Calculated properties

[r2SCAN+rVV10] B on the Al site at the 180° domain boundary on the (21-30) plane in wurtzite AlN, an IDB* with a kink every 2½ cells, whose step moves those kinks, at -2% biaxial strain across the polar axis, charge 0, one defect per 81 Å² of wall: d_min(B) at the lowest-energy domain-wall site = 1.61 Å, net atomic charge of B from Bader analysis, most stable site at the DW = 2.23 e, shortest B bond length in the preferred domain = 1.64 Å, Bader charge of B in its preferred domain = 2.20 e